When interstitial tungsten within the layer of free-standing single-layer 2H-MoS₂ is calculated with rev-vdW-DF2 (remark: the same atoms are lower as another defect; not checked against measurements), the binding energy of the free neutral atom to the sheet (positive if bound) is 3.98 eV.
We ran rev-vdW-DF2 on H adatom on a freestanding WSi₂N₄ monolayer (remark: not checked against measurements) and found that its binding energy of the free neutral atom to the sheet (positive if bound) is 0.94 eV.
We ran r²SCAN+rVV10 on Cr adatom on free-standing monolayer black phosphorus (remark: the same atoms are lower as another defect; not checked against measurements) and found that its binding energy of the free neutral atom to the sheet (positive if bound) is 1.82 eV.